Calculated properties

HfMg6S8 (Fm-3m, cubic) (for T = 600 K) was studied in DFT-r2SCAN, where its phonon thermal conductivity equals 1.9 W m-1 K-1, its κL (isotopically pure) equals 1.9 W m-1 K-1, its lattice thermal conductivity at a crystallite size of 100 nm equals 1.7 W m-1 K-1, its phonon thermal diffusivity Dph equals 0.89 mm²/s, its constant-volume volumetric heat capacity ρc_v equals 2.14 MJ/(m³ K) and its heat-capacity-weighted anharmonic phonon linewidth as a percentage of frequency equals 5.4.
Within r2SCAN+U, RuFeMg2O6 (R3, rhombohedral) (for T = 300 K) is found to have a frequency below which phonons contribute 50% of κL of 83 cm⁻¹ and a frequency below which phonons contribute 90% of κL of 170 cm⁻¹.